PBEsol predicts that the (11-20) surface plane of hexagonal Mn2IrN in P-6m2, #187 (9.2 Å thick) (remark: doubtful) has a work function of 4.50 eV.

HSE06 gives the (100) surface plane of orthorhombic SrMgGe in Pnma, #62 (3.9 Å thick) (remark: doubtful) a work function of 3.15 eV.

optPBE-vdW predicts that the (11-20) surface plane of rhombohedral FeCo3Ni3 in R3m, #160 (6.1 Å thick) has a work function of 4.65 eV.

SG4 gives the (010) surface of Hf2NiGe2 in C2/m (7.8 Å film) a work function of 4.25 eV.

HSE06 predicts that the (001) surface of Zr8Cu in I4/mmm (4.2 Å film) has a work function of 3.62 eV.

LDA predicts that the (101) surface of ZrCr2Al4 in I4/mmm (7.9 Å film) has a work function of 4.65 eV.

LDA predicts that the (010) surface plane of monoclinic CaZr5N6 in C2/m, #12 (14.6 Å thick) has a work function of 2.77 eV.

HSE06 gives the (100) surface plane of tetragonal Ti4CrGa3 in I4/mmm, #139 (6.4 Å thick) a work function of 4.60 eV.

MS0 predicts that the (001) surface plane of monoclinic FeAuSb4 in P21/c, #14 (12.9 Å thick) has a work function of 4.20 eV.

PBEsol predicts that the (110) surface of Mg2YAg in F-43m (5.0 Å film) has a work function of 3.58 eV.

MS-B86bl predicts that the (001) surface of VGa2Al8 in P-1 (6.9 Å film) has a work function of 4.34 eV.

LDA gives the (100) surface plane of tetragonal IrAu2Zn5 in I4/mmm, #139 (8.0 Å thick) (remark: doubtful: the cells may differ in a second way, such as a distortion that only some of them made, so their differences needn't come from the stated change) a work function of 3.84 eV.

PBEsol gives the (100) surface plane of tetragonal Ba2Mn3As2O2 in I4/mmm, #139 (5.9 Å thick) (remark: not the ground state) a work function of 2.85 eV.

rVV10 gives a free-standing 2D crystal of orthorhombic DySI in Pmmn, #59 (number of layers: 1) (remark: not the ground state) a work function of 6.15 eV.

PBEsol gives a (001) slab of MoPt6Ni5 (~11 Å thick ({110} of the parent tetragonal lattice), outermost Ni replaced by Co) a work function of 5.20 eV.

HSE06 gives the (110) surface plane of cubic MgRuNiGa in F-43m, #216 (6.3 Å thick) a work function of 4.37 eV.

HSE06 predicts that the (10-10) surface plane of trigonal Mg6Pt2Ag in P-3m1, #164 (11.9 Å thick) has a work function of 3.73 eV.

r2SCAN+D3(BJ)-ATM gives the (11-20) surface of Ca4S3 in R-3m (9.9 Å film) a work function of 2.38 eV.

PBEsol predicts that the (110) surface plane of tetragonal AgCu2 in I4/mmm, #139 (7.7 Å thick) has a work function of 4.54 eV.

PBEsol gives the (11-20) surface of Y4SnC2Bi in P-6m2 (5.4 Å film) a work function of 2.84 eV.

PBEsol predicts that a (100) film of Co3Pt4Ni2 (about 8 Å thick (on the ordered crystal's own axes), with Pd for the outermost Pt) has a work function of 4.64 eV.

PBEsol gives the (110) surface plane of tetragonal Ti2MoAl in P4/mmm, #123 (11.4 Å thick) a work function of 4.57 eV.

HSE06 predicts that the (0001) surface plane of rhombohedral Ni2Sn3 in R-3c, #167 (10.9 Å thick) has a work function of 3.99 eV.

r2SCAN gives a (100) film of Nb8V2Mo (about 8 Å thick (on the ordered crystal's own axes)) a work function of 3.98 eV.

HSE06 gives a (110) slab of MoMnAs (roughly 8 angstroms thick, using the ordered phase's crystallographic axes, outermost manganese atoms replaced by iron) a work function of 4.46 eV.

PBEsol gives the (001) surface plane of orthorhombic MoRu6Al5 in Immm, #71 (19.0 Å thick) a work function of 4.72 eV.

r2SCAN gives the (100) surface plane of monoclinic Sr2Pd2Bi3 in C2/m, #12 (10.6 Å thick) a work function of 3.15 eV.

LDA predicts that the (100) surface of FeCo4Ni8 in C2/m (11.6 Å film) has a work function of 4.50 eV.

r2SCAN gives the (110) surface plane of tetragonal AgCuAl3 in I4mm, #107 (11.9 Å thick) a work function of 4.35 eV.

r2SCAN+SOC predicts that the (11-20) surface plane of hexagonal RhZn2Ga in P63/mmc, #194 (10.4 Å thick) has a work function of 4.59 eV.

HSE06 gives the (110) surface plane of tetragonal Fe5Co3Pt2 in P4/mmm, #123 (7.7 Å thick) a work function of 4.76 eV.

HSE06 gives the (100) surface plane of orthorhombic BaCo2Ga5 in Immm, #71 (6.1 Å thick) a work function of 3.48 eV.